With optB88-vdW//rev-vdW-DF2, we obtain for the reaction Al(N(CH3)2)3* → Al(N(CH3)2)2* + N(CH3)2* on Al/Cu-terminated θ-CuAl2(101) (remark: the same calculation in rev-vdW-DF2 missed its lab check) a barrier height from the adsorbed reactant to the transition state of 0.47 eV and an ETS − E(gas-phase reactant) of -2.03 eV. Calculations on the reaction O-H* + SiCl4 + NH3 → O-SiCl3* + NH3·HCl (first ligand exchange) on (101) surface of α-cristobalite SiO2 with 4.9 Q³ silanols per nm² (1.63 nm² supercell) with transition-state theory on HSE06-D3(BJ)//r²SCAN+rVV10 (remark: r2SCAN+rVV10 missed its lab check on barriers) yield a base-10 logarithm of the forward reaction rate constant (s⁻¹) from the adsorbed complex at 100 °C of 6.3, a base-10 logarithm of the forward reaction rate constant (s⁻¹) from the adsorbed complex at 200 °C of 7.3, a base-10 logarithm of the forward reaction rate constant (s⁻¹) from the adsorbed complex at 300 °C of 7.9 and a base-10 logarithm of the forward reaction rate constant (s⁻¹) from the adsorbed complex at 400 °C of 8.4. Calculations on diffusion of the pair of substitutional B and a vacancy on Si sites along the coincidence interface of tetragonal MoSi2(110) with Ti-terminated TiN(111) (4:9 lattice match, 0.1° rotation, strains of 0.9% and 0.6% in TiN) with r2SCAN (remark: this method missed its lab check; an idealized interface) yield a defect segregation energy, E_seg, from the MoSi2 bulk to the boundary (negative for attraction) of -1.76 eV. With ωB97M-V/SMD//B3LYP-D4, we obtain for the first transition state of the Si-N bond-breaking wet-etch reaction of Si(OH)3-NHSiH3 (SiN_x cluster model) with aqueous OH⁻ (6 further explicit waters, etchant at 1 mol/L, associative path; at this point: Si-O forms and 2 H transfers) a Wiberg bond index (WBI) for the Si-N bond to the departing group of 0.76, an IAO partial charge of the central Si of 1.82 e, an intrinsic atomic orbital (IAO) charge of the departing nitrogen of -1.19 e and a Wiberg bond order (WBO) of the forming silicon–oxygen bond of 0.31. Calculations on an O atom (neighbours In at 2.06 Å (which has 5 O), In at 2.07 Å (5 O), In at 2.07 Å (6 O); 2.51 Å from the defect) at an O vacancy (charge 0; the missing O was bonded to 4 In; nearest metals In at 1.9 Å, In at 2.0 Å, In at 2.4 Å, In at 2.5 Å and In at 3.6 Å) in In2O3 (amorphous) with LAK ΔSCF on r²SCAN geometries (remark: not checked against measurements; a learned potential made the glass; it may ionize in a larger cell) yield an O 1s core-level shift (CLS) from the mean O binding energy in the pristine film of -0.10 eV. With r2SCAN, we obtain for Cl diffusion along the Σ5 (001) twist grain boundary in fcc Cu (remark: this method missed its lab check) an activation energy for migration of the Cl–vacancy pair on Cu sites along [310] of 0.92 eV and an activation energy for migration of the Cl–vacancy pair on Cu sites along [-130] of 0.92 eV. Calculations on the reaction Hf-O + H2 → Hf-H + H-O of one molecule with one Hf-O bond in amorphous phase of HfAl2O5 (at one 2.09 Å bond picked for a low transition state, with the attacked Hf bonded to 6 O, and the leaving O to 2 Al and 1 Hf at angles of 99° and 111° to the bond, with the molecule beside it, before it reacts) with r²SCAN+rVV10 (remark: a learned potential made the glass) yield a Hf–O distance (attacked atom to leaving atom) of 2.09 angstrom, a distance between the attacked Hf and the attacking H of the molecule of 3.19 angstrom, a distance between the attacking H of the molecule and the transferred H of 0.75 angstrom and a distance d(O–H) between the leaving and transferred atoms of 1.87 angstrom. With HSE06, we obtain for Nb on Zr's site next to interstitial H in monoclinic ZrO2 in P21/c (charge -1, spin 1/2, about C1 symmetry, nucleus: Zr with 7 O at 2.07 to 2.27 Å, 3.53 Å from the atom with the most spin) (remark: hardly checked against measurements for such a metal; the isotropic part is numerically unsure by about 3 MHz; the isotropic part lacks core polarization) a smallest-magnitude principal value of the ⁹¹Zr hyperfine tensor of -4.17 MHz, a ⁹¹Zr principal hyperfine coupling constant of intermediate magnitude of -4.75 MHz and a ⁹¹Zr principal hyperfine coupling constant of largest magnitude of -4.97 MHz. Calculations on an O atom (bonded to 3 Ga at 1.83 to 1.88 Å) in amorphous ternary oxide containing gallium and zinc in a mole ratio of 1 to 2 (defect-free, melt-quenched sample 3) with LAK on r²SCAN geometries (remark: such values missed their lab check; a learned potential made the glass) yield a ¹⁷O NMR quadrupolar coupling parameter C_Q of 4.87 MHz. Calculations on dissociation of the isopropyl group from Nb(iPr)F4 in the gas phase, yielding NbF4 + iPr with PBE0-D3(BJ)//ωB97X-D3(BJ) (remark: not checked against measurements) yield a bond dissociation energy D_0 of 2.02 eV. With r2SCAN, we obtain for yttrium-site germanium adjacent to yttrium-site germanium in bixbyite yttrium oxide (charge +2, on the Y site with 6 O at 2.25 to 2.33 Å, atom: Ge with 4 O at 1.79 to 1.82 Å, part of the defect) a net Bader charge on Ge in the ground state of 2.40 e. With r2SCAN, we obtain for an In atom (bonded to 5 O; 3.49 Å from the defect) at an O vacancy (charge 0; the missing O was bonded to 3 In; nearest metals In at 2.3 Å, In at 2.3 Å, In at 2.4 Å, In at 2.8 Å and In at 3.2 Å) in amorphous ternary oxide containing indium and zinc in a mole ratio of 5 to 1 (remark: not checked against measurements; a learned potential made the glass; with the core hole its sign may differ) a ΔEB(In 1s, initial state) with respect to the pristine-film In average of 0.43 eV and an initial-state ΔBE(In 1s) vs. the same atom without the defect of -0.04 eV. With r²SCAN + one-dimensional multiphonon theory with HSE06 coupling, we obtain for an oxygen monovacancy in tetragonal germanium dioxide (net spin moment: 1 μB for charge +1, 0 μB for charge 0) (remark: one charge is never the lowest (negative U); from an extrapolated curve; other routes probably dominate; depends on where the coupling is taken; such values missed their lab check badly, and real capture can be far faster) a hole capture cross section by direct multiphonon emission at 300 K for the defect in charge state 0 of 2.6e-19 cm². With rev-vdW-DF2, we obtain for *SiH3CH3 decomposition to *CH3 + *SiH3 over the Si-terminated (111) facet of CoSi2 already covered by 9.9 Cl adatoms per nm² (surface cell area 1.12 nm²) (remark: this method missed its lab check on clean surfaces' barriers; the layer has a lower arrangement that the search missed; the surface itself rearranges; may include a further rebuilding of the surface; no saddle, and the path may rise further) an E_max of the proposed path vs. gas-phase reactant of 3.28 eV. Calculations on the vapor-phase protonolysis of Sb(N(CH3)2)3 with HCl, yielding Sb(N(CH3)2)2Cl + HN(CH3)2 with collision theory for hard spheres 5 Å across (remark: not checked against measurements; no saddle was found, and the real rate may be far lower) yield an upper bound on log10 k_HPL at 100 °C (k in cm³/molecule/s) of -9.4, an upper bound on log10 k_HPL at 200 °C (k in cm³/molecule/s) of -9.4, an upper bound on log10 k_HPL at 300 °C (k in cm³/molecule/s) of -9.3 and an upper bound on log10 k_HPL at 400 °C (k in cm³/molecule/s) of -9.3. With PBEsol, we obtain for the band of the O-H stretch of hydrogen-bonded OH bonded to two Hf (the higher in wavenumber of 2 such; one mode per cell) at the reacting site after the step O-H* + (O)2HfCl2* → (O)3HfCl* + HCl (earlier: HfCl4 binds at O-H and loses Cl as HCl, then the grafted group loses Cl as HCl to another O-H; one surface proton had also moved) on hydroxylated (001) surface of monoclinic HfO2 with 7.6 bridging OH groups per nm² (cell area 1.1 nm²) (remark: not checked against measurements; the product may have lower forms) an integrated IR absorption intensity per cell, polarised along the surface normal of 2.4 km/mol. Calculations on the etch step (*N)2SiF2 + HCl(g) + H2O(g) → (*N)SiClF2 + *NH + H2O(g) (HCl breaking the Si-N back bond, with H2O as the proton's relay; once the site has reacted with 1 HF; the site also has a dative bond to *NH2) on (0001) surface of β-Si3N4 terminated by NH2 (6.0 nm⁻²) and NH (6.0 nm⁻²) (1.50 nm² surface cell) with RPBE//r²SCAN+rVV10 (remark: not checked against measurements; a lower adsorbed state, with the proton already passed, may exist) yield a coadsorption energy E_coads of both reactant molecules (negative = bound) of -0.47 eV. With r²SCAN+rVV10, we obtain for the band of the torsion of CH3 bonded to N (one mode per cell) at the reacting site after the step SiMe3(NMe2) → SiMe3* + NMe2* on Mo(110) covered by half a monolayer of O in 3-fold hollow sites with (2×1) periodicity (cell area 1.1 nm²) (remark: not checked against measurements; the product may have lower forms) an integrated IR absorption intensity per cell, polarised along the surface normal of 0.1 km/mol. Calculations on an extra N atom in amorphous Ti35Si22N43 (in one cell, at the highest saddle of the easiest endless path, with nearby atoms Si 1.71, Ti 1.92, Ti 2.15 Å away, without zero-point energy) with PBEsol on rescaled r²SCAN geometries (remark: not checked against measurements; exchange with the host's own atoms wasn't searched, and may be easier; for H in metallic glasses such barriers are mostly above the measured ones; a learned potential made the glass) yield an energy barrier to permeation per permeating atom measured from gas-phase N2 of 0.96 eV. Calculations on the reaction H* + H* → H2(g) (recombinative desorption) at two bonded surface atoms (C-H and C-H) on H-covered diamond(110) (1.07 nm² cell) with HSE06-D3(BJ)//r²SCAN+rVV10 (remark: r2SCAN+rVV10 missed its lab check on barriers; a spin crossing wasn't calculated; its electronic state is in doubt; the saddle may be that of another motion) yield an E_act of 4.24 eV and a reverse reaction barrier relative to the adsorbed product state of 0.65 eV. Calculations on an O vacancy with added H near the Al2O3/GaN(0001) interface (Al2O3/GaN interface #1 (Ga-polar, (0001)), 2.7 Å on the amorphous Al2O3 side) with HSE06 (remark: one site in one model; includes a wider rearrangement of the stack; a lower structure may be missing; the passivant doesn't stay bonded at the defect; its depth differs with its charge; not checked against measurements) yield a H passivation (binding) energy vs. interstitial H at 5.1 Å depth in amorphous Al2O3, EF − EV = 0 in GaN, positive if bound of -1.63 eV and an Eb (>0 bound) vs. interstitial H at 5.1 Å in a-Al2O3, EF at mid-gap of GaN of -1.63 eV. With optB88-vdW//rev-vdW-DF2, we obtain for the bond scission step NiCl2* → NiCl* + Cl* on the Ni/Si-terminated (111) facet of NiSi at an initial coverage of 5.2 I* per nm² (surface cell area 1.16 nm²) (remark: the same calculation in rev-vdW-DF2 missed its lab check on clean surfaces' barriers; the barrier may be too high, as the path starts above the reactants' lowest state; the saddle has no imaginary mode on a rigid slab; the layer rearranges into a higher form than its reference, and a lower one may exist; the saddle is mainly another motion than the bond's breaking) a transition-state energy relative to that on the clean surface, both referenced to the gas phase of 1.52 eV. With r2SCAN, we obtain for an In atom (bonded to 6 O; 3.00 Å from the defect) at an O vacancy holding two H (charge 0; as two H on metals; the missing O was bonded to 4 In; nearest metals In at 1.9 Å, In at 2.1 Å, In at 2.4 Å, In at 2.6 Å and In at 3.4 Å) in amorphous In-Zn oxide (In:Zn = 2:1) (remark: such values missed their lab check, which had only other elements; a learned potential made the glass) a ¹¹⁵In NMR quadrupolar coupling parameter C_Q of 150 MHz and a quadrupolar asymmetry of 0.84. Calculations on the gas-phase protolysis NbH3Cp2 + HI → NbH3CpI + CpH with PW6B95-D3(BJ) on a saddle from the learned potential OrbMol-v2 (remark: not checked against measurements; DFT didn't confirm this saddle) yield an electronic energy of the transition structure in step 1 of the 2-step singlet mechanism referenced to the isolated reactants of 94.5 kJ mol⁻¹.